First-principles data

## Rh$_2$Pd$_2$ZnIn$_3$ (No. 224)
r2SCAN+rVV10 results
net spin moment: 0.00 Bohr magnetons per atom